{"compound": "amorphous indium zinc oxide with an atomic In:Zn ratio of 1:1", "system": "O atom (bonded to 1 In and 3 Zn; 3.73 Å from the defect) at interstitial H (charge +1; as a hydroxyl; nearest metals Zn at 2.3 Å, Zn at 2.3 Å, Zn at 2.6 Å, Zn at 2.9 Å and In at 3.0 Å)", "method": "r2SCAN", "remark": "such values missed their lab check; a learned potential made the glass", "¹⁷O NMR quadrupolar coupling parameter C_Q [MHz]": 2.28, "quadrupole asymmetry parameter η": 0.77}
{"compound": "amorphous In-Ga-Zn oxide (In:Ga:Zn = 3:2:1)", "system": "O atom (bonded to 2 In, 1 Ga and 1 Zn; 2.89 Å from the defect) at an O vacancy (charge +2; the missing O was bonded to 3 In and 1 Zn; nearest metals In at 2.3 Å, In at 2.3 Å, Zn at 2.5 Å, In at 2.5 Å and Ga at 3.4 Å)", "method": "HSE06 on r2SCAN geometries", "remark": "such values missed their lab check; a learned potential made the glass; includes a lasting rearrangement of the glass", "¹⁷O NMR quadrupolar coupling parameter C_Q [MHz]": 2.99}
{"compound": "amorphous gallium zinc oxide with an atomic Ga:Zn ratio of 2:1", "system": "O atom (bonded to 3 Ga; 3.53 Å from the defect) at interstitial H (charge +1; as a hydroxyl; nearest metals Zn at 2.3 Å, Ga at 2.4 Å, Ga at 2.9 Å, Zn at 3.0 Å and Ga at 3.1 Å)", "method": "r2SCAN", "remark": "such values missed their lab check; a learned potential made the glass; includes a lasting rearrangement of the glass", "¹⁷O NMR quadrupolar coupling parameter C_Q [MHz]": 6.85, "quadrupole asymmetry parameter η": 0.44}
{"compound": "amorphous Ga-Zn oxide (Ga:Zn = 1:5)", "system": "O atom (bonded to 4 Zn; 3.02 Å from the defect) at an O vacancy (charge 0; the missing O was bonded to 1 Ga and 2 Zn; nearest metals Ga at 1.5 Å, Zn at 1.5 Å, Zn at 2.2 Å, Zn at 3.2 Å and Zn at 3.6 Å)", "method": "r2SCAN", "remark": "such values missed their lab check; a learned potential made the glass", "¹⁷O NMR quadrupolar coupling parameter C_Q [MHz]": 3.85, "quadrupole asymmetry parameter η": 0.70}
{"compound": "amorphous indium zinc oxide with an atomic In:Zn ratio of 1:3", "system": "O atom (bonded to 4 Zn; 3.65 Å from the defect) at an O vacancy holding one H (charge +1; as H on metal; the missing O was bonded to 1 In and 3 Zn; nearest metals In at 1.8 Å, Zn at 2.1 Å, Zn at 2.2 Å, Zn at 2.2 Å and In at 3.3 Å)", "method": "r2SCAN", "remark": "such values missed their lab check; a learned potential made the glass", "¹⁷O NMR quadrupolar coupling parameter C_Q [MHz]": 1.57, "quadrupole asymmetry parameter η": 0.48}
{"compound": "amorphous indium gallium oxide with an atomic In:Ga ratio of 1:2", "system": "O atom (bonded to 1 In and 3 Ga; 3.90 Å from the defect) at interstitial H (charge -1; as a hydroxyl; nearest metals Ga at 2.4 Å, Ga at 2.6 Å, In at 2.6 Å, Ga at 2.7 Å and In at 3.0 Å)", "method": "HSE06 on r2SCAN geometries", "remark": "such values missed their lab check; a learned potential made the glass; metals trap two of the electrons, and in HSE06 such forms are almost never as stable as charge +1", "¹⁷O NMR quadrupolar coupling parameter C_Q [MHz]": 2.62}
{"compound": "amorphous 2:1:3 indium-gallium-zinc oxide", "system": "O atom (bonded to 3 In and 2 Zn; to 3 In and 1 Zn without the defect; 2.75 Å from the defect) at an O vacancy (charge 0; the missing O was bonded to 2 In and 2 Zn; nearest metals Zn at 1.4 Å, In at 1.8 Å, Zn at 1.9 Å, In at 2.5 Å and In at 3.5 Å)", "method": "LAK on r2SCAN geometries", "remark": "such values missed their lab check; a learned potential made the glass", "¹⁷O NMR quadrupolar coupling parameter C_Q [MHz]": 2.07}
{"compound": "amorphous indium gallium oxide with an atomic In:Ga ratio of 3:1", "system": "O atom (bonded to 2 In and 1 Ga at 1.95 to 2.08 Å), undefected host, quenched structure no. 5", "method": "r2SCAN with semicore states", "remark": "such values missed their lab check; a learned potential made the glass", "¹⁷O NMR quadrupolar coupling parameter C_Q [MHz]": 5.54}
{"compound": "amorphous 1:2:1 indium-gallium-zinc oxide", "system": "O atom (bonded to 3 Ga; 3.53 Å from the defect) at interstitial H (charge +1; as a hydroxyl; nearest metals Ga at 2.3 Å, Ga at 2.4 Å, In at 2.8 Å, Ga at 2.9 Å and In at 3.0 Å)", "method": "LAK on r2SCAN geometries", "remark": "such values missed their lab check; a learned potential made the glass; includes a lasting rearrangement of the glass", "¹⁷O NMR quadrupolar coupling parameter C_Q [MHz]": 5.31}
{"compound": "amorphous Ga-Zn oxide (Ga:Zn = 5:1)", "system": "O atom (bonded to 2 Ga at 1.79 to 1.83 Å), defect-free, quenched sample 5", "method": "r2SCAN with semicore states", "remark": "such values missed their lab check; a learned potential made the glass", "¹⁷O NMR quadrupolar coupling parameter C_Q [MHz]": -4.93}
{"compound": "Ga2O3 (amorphous)", "system": "O atom (bonded to 3 Ga; 3.90 Å from the defect) at interstitial H (charge +1; as a hydroxyl; nearest metals Ga at 2.4 Å, Ga at 2.4 Å, Ga at 2.6 Å, Ga at 2.7 Å and Ga at 3.4 Å)", "method": "HSE06 on r2SCAN geometries", "remark": "such values missed their lab check; a learned potential made the glass", "¹⁷O NMR quadrupolar coupling parameter C_Q [MHz]": 5.61}
{"compound": "amorphous indium gallium oxide with an atomic In:Ga ratio of 1:5", "system": "O atom (bonded to 3 Ga; 3.33 Å from the defect) at interstitial H (charge +1; as a hydroxyl; nearest metals Ga at 2.5 Å, Ga at 2.6 Å, In at 2.8 Å, Ga at 2.8 Å and In at 2.9 Å)", "method": "LAK on r2SCAN geometries", "remark": "such values missed their lab check; a learned potential made the glass", "¹⁷O NMR quadrupolar coupling parameter C_Q [MHz]": 5.28}
{"compound": "InGaZnO4 (amorphous)", "system": "O atom (bonded to 1 In, 1 Ga and 2 Zn; 2.48 Å from the defect) at an O vacancy with one H 2.7 Å away (charge -1; as H on metal; the missing O was bonded to 1 In and 2 Zn; the metals nearest to the vacant site are Zn at 1.2 Å, Zn at 1.8 Å, In at 2.3 Å, Ga at 2.9 Å and Ga at 2.9 Å)", "method": "r2SCAN", "remark": "such values missed their lab check; a learned potential made the glass; metals trap two of the electrons, and in HSE06 such forms are almost never as stable as charge +1", "¹⁷O NMR quadrupolar coupling parameter C_Q [MHz]": -3.08, "quadrupole asymmetry parameter η": 0.81}
{"compound": "amorphous 5:1:6 indium-gallium-zinc oxide", "system": "O atom (neighbours Zn at 1.88 Å (which has 4 O), Zn at 1.95 Å (4 O), In at 2.14 Å (4 O); 2.34 Å from the defect) at an O vacancy with one H 2.6 Å away (charge -1; as H on metal; the missing O was bonded to 2 In and 2 Zn; the metals nearest to the vacant site are In at 1.6 Å, In at 1.9 Å, Zn at 2.6 Å, Zn at 2.7 Å and Zn at 2.9 Å)", "method": "r2SCAN", "remark": "such values missed their lab check; a learned potential made the glass; it may ionize in a larger cell; metals trap two of the electrons, and in HSE06 such forms are almost never as stable as charge +1", "¹⁷O NMR quadrupolar coupling parameter C_Q [MHz]": 4.37, "quadrupole asymmetry parameter η": 0.32}
{"compound": "amorphous In-Ga oxide (In:Ga = 2:1)", "system": "O atom (bonded to 2 In and 2 Ga; 3.93 Å from the defect) at interstitial H (charge -1; as a hydroxyl; nearest metals In at 2.5 Å, Ga at 2.7 Å, In at 2.8 Å, In at 2.8 Å and Ga at 2.9 Å)", "method": "r2SCAN", "remark": "such values missed their lab check; a learned potential made the glass; it may ionize in a larger cell; metals trap two of the electrons, and in HSE06 such forms are almost never as stable as charge +1; includes a lasting rearrangement of the glass", "¹⁷O NMR quadrupolar coupling parameter C_Q [MHz]": -2.21, "quadrupole asymmetry parameter η": 0.41}
{"compound": "amorphous 1:3:2 indium-gallium-zinc oxide", "system": "O atom (bonded to 1 Ga and 3 Zn; to 1 Ga and 2 Zn without the defect; 3.37 Å from the defect) at an O vacancy with one H 3.9 Å away (charge -1; as H on metal; the missing O was bonded to 1 Ga and 3 Zn; the metals nearest to the vacant site are Ga at 1.6 Å, Zn at 1.6 Å, Ga at 2.0 Å, Ga at 3.2 Å and Ga at 3.3 Å)", "method": "HSE06 on r2SCAN geometries", "remark": "such values missed their lab check; a learned potential made the glass; it may ionize in a larger cell; metals trap two of the electrons, and in HSE06 such forms are almost never as stable as charge +1", "¹⁷O NMR quadrupolar coupling parameter C_Q [MHz]": -4.19}
{"compound": "amorphous gallium zinc oxide with an atomic Ga:Zn ratio of 1:1", "system": "O atom (bonded to 1 Ga and 2 Zn at 1.81 to 1.91 Å), undefected host, quenched structure no. 6", "method": "LAK on r2SCAN geometries", "remark": "such values missed their lab check; a learned potential made the glass; the sign means little, as η is near 1", "¹⁷O NMR quadrupolar coupling parameter C_Q [MHz]": 4.39}
{"compound": "amorphous 10:1:1 indium-gallium-zinc oxide", "system": "O atom (bonded to 2 In and 1 Ga at 1.92 to 2.13 Å), undefected host, quenched structure no. 6", "method": "LAK on r2SCAN geometries", "remark": "such values missed their lab check; a learned potential made the glass; the sign means little, as η is near 1", "¹⁷O NMR quadrupolar coupling parameter C_Q [MHz]": 3.97}
{"compound": "amorphous gallium zinc oxide with an atomic Ga:Zn ratio of 1:2", "system": "O atom (bonded to 4 Zn; 2.83 Å from the defect) at an O vacancy holding one H (charge -1; as H on metal; the missing O was bonded to 1 Ga and 3 Zn; nearest metals Zn at 1.3 Å, Ga at 1.7 Å, Zn at 2.0 Å, Zn at 2.1 Å and Zn at 3.2 Å)", "method": "HSE06 on r2SCAN geometries", "remark": "such values missed their lab check; a learned potential made the glass; it may ionize in a larger cell; metals trap two of the electrons, and in HSE06 such forms are almost never as stable as charge +1", "¹⁷O NMR quadrupolar coupling parameter C_Q [MHz]": 3.29}
{"compound": "amorphous indium zinc oxide with an atomic In:Zn ratio of 1:5", "system": "O atom (bonded to 1 In and 3 Zn; 3.25 Å from the defect) at interstitial H (charge +1; as a hydroxyl; nearest metals In at 2.5 Å, Zn at 2.5 Å, Zn at 2.6 Å, Zn at 2.8 Å and Zn at 2.8 Å)", "method": "r2SCAN", "remark": "such values missed their lab check; a learned potential made the glass; includes a lasting rearrangement of the glass", "¹⁷O NMR quadrupolar coupling parameter C_Q [MHz]": -3.41, "quadrupole asymmetry parameter η": 0.35}
{"compound": "amorphous 3:1:2 indium-gallium-zinc oxide", "system": "O atom (bonded to 2 In and 2 Zn; 3.06 Å from the defect) at an O vacancy (charge +2; the missing O was bonded to 2 In and 1 Zn; nearest metals Zn at 2.2 Å, In at 2.6 Å, In at 2.6 Å, Zn at 2.9 Å and In at 3.1 Å)", "method": "HSE06 on r2SCAN geometries", "remark": "such values missed their lab check; a learned potential made the glass", "¹⁷O NMR quadrupolar coupling parameter C_Q [MHz]": -2.07}
{"compound": "amorphous 1:4:1 indium-gallium-zinc oxide", "system": "O atom (bonded to 3 Ga; 2.70 Å from the defect) at interstitial H (charge -1; as a hydroxyl; nearest metals Ga at 2.5 Å, Zn at 2.5 Å, Ga at 2.5 Å, Ga at 2.5 Å and Ga at 2.7 Å)", "method": "r2SCAN", "remark": "such values missed their lab check; a learned potential made the glass; metals trap two of the electrons, and in HSE06 such forms are almost never as stable as charge +1; includes a lasting rearrangement of the glass", "¹⁷O NMR quadrupolar coupling parameter C_Q [MHz]": 5.45, "quadrupole asymmetry parameter η": 0.43}
{"compound": "amorphous 2:3:1 indium-gallium-zinc oxide", "system": "O atom (bonded to 3 Ga; 3.71 Å from the defect) at interstitial H (charge -1; as H on metal; nearest metals In at 1.9 Å, In at 2.0 Å, Ga at 3.0 Å, Ga at 3.2 Å and In at 3.4 Å)", "method": "LAK on r2SCAN geometries", "remark": "such values missed their lab check; a learned potential made the glass; the structure isn't a minimum in HSE06; usually not the lowest form at this charge", "¹⁷O NMR quadrupolar coupling parameter C_Q [MHz]": 5.88}
{"compound": "amorphous In-Ga-Zn oxide (In:Ga:Zn = 1:3:6)", "system": "O atom (bonded to 2 Ga and 1 Zn; 2.98 Å from the defect) at an O vacancy holding one H (charge -1; as H on metal; the missing O was bonded to 1 Ga and 3 Zn; nearest metals Zn at 1.5 Å, Ga at 1.7 Å, Zn at 2.0 Å, Zn at 2.3 Å and Ga at 3.5 Å)", "method": "HSE06 on r2SCAN geometries", "remark": "such values missed their lab check; a learned potential made the glass; metals trap two of the electrons, and in HSE06 such forms are almost never as stable as charge +1; the sign means little, as η is near 1", "¹⁷O NMR quadrupolar coupling parameter C_Q [MHz]": 4.78}
{"compound": "amorphous indium zinc oxide with an atomic In:Zn ratio of 2:1", "system": "O atom (bonded to 2 In and 2 Zn; 3.19 Å from the defect) at interstitial H (charge -1; as H on metal; nearest metals In at 1.8 Å, In at 1.9 Å, In at 3.0 Å, In at 3.4 Å and Zn at 3.7 Å)", "method": "HSE06 on r2SCAN geometries", "remark": "such values missed their lab check; a learned potential made the glass; usually not the lowest form at this charge; includes a lasting rearrangement of the glass", "¹⁷O NMR quadrupolar coupling parameter C_Q [MHz]": 1.72}
{"compound": "amorphous In-Zn oxide (In:Zn = 5:1)", "system": "O atom (bonded to 4 In; 2.86 Å from the defect) at an O vacancy (charge +2; the missing O was bonded to 2 In and 1 Zn; nearest metals Zn at 2.3 Å, In at 2.5 Å, In at 2.9 Å, Zn at 3.2 Å and In at 3.2 Å)", "method": "LAK on r2SCAN geometries", "remark": "such values missed their lab check; a learned potential made the glass", "¹⁷O NMR quadrupolar coupling parameter C_Q [MHz]": 3.85}
{"compound": "amorphous In-Ga-Zn oxide (In:Ga:Zn = 2:1:2)", "system": "O atom (bonded to 2 In and 1 Zn; 2.68 Å from the defect) at interstitial H (charge -1; as a hydroxyl; nearest metals Ga at 2.3 Å, Zn at 2.4 Å, In at 2.9 Å, Zn at 3.1 Å and In at 3.3 Å)", "method": "LAK on r2SCAN geometries", "remark": "such values missed their lab check; a learned potential made the glass; the structure isn't a minimum in HSE06; metals trap two of the electrons, and in HSE06 such forms are almost never as stable as charge +1; includes a lasting rearrangement of the glass", "¹⁷O NMR quadrupolar coupling parameter C_Q [MHz]": 3.43}
{"compound": "amorphous 3:1:1 indium-gallium-zinc oxide", "system": "O atom (bonded to 2 In and 1 Ga; to 3 In and 1 Ga without the defect; 2.59 Å from the defect) at an O vacancy with one H 3.6 Å away (charge -1; as H on metal; the missing O was bonded to 3 In; the metals nearest to the vacant site are Ga at 1.7 Å, In at 1.7 Å, In at 2.3 Å, In at 3.1 Å and In at 3.1 Å)", "method": "LAK on r2SCAN geometries", "remark": "such values missed their lab check; a learned potential made the glass; it may ionize in a larger cell; metals trap two of the electrons, and in HSE06 such forms are almost never as stable as charge +1", "¹⁷O NMR quadrupolar coupling parameter C_Q [MHz]": 4.49}
{"compound": "amorphous In2O3", "system": "O atom (bonded to 4 In; 2.68 Å from the defect) at an O vacancy (charge +2; the missing O was bonded to 4 In; nearest metals In at 2.4 Å, In at 2.4 Å, In at 2.4 Å, In at 2.5 Å and In at 3.1 Å)", "method": "r2SCAN", "remark": "such values missed their lab check; a learned potential made the glass", "¹⁷O NMR quadrupolar coupling parameter C_Q [MHz]": 1.84, "quadrupole asymmetry parameter η": 0.73}
{"compound": "amorphous In-Ga-Zn oxide (In:Ga:Zn = 4:1:1)", "system": "O atom (bonded to 4 In; 3.61 Å from the defect) at interstitial H (charge -1; as a hydroxyl; nearest metals In at 2.5 Å, In at 2.7 Å, In at 2.8 Å, In at 3.2 Å and In at 3.3 Å)", "method": "LAK on r2SCAN geometries", "remark": "such values missed their lab check; a learned potential made the glass; metals trap two of the electrons, and in HSE06 such forms are almost never as stable as charge +1; includes a lasting rearrangement of the glass; the sign means little, as η is near 1", "¹⁷O NMR quadrupolar coupling parameter C_Q [MHz]": -2.23}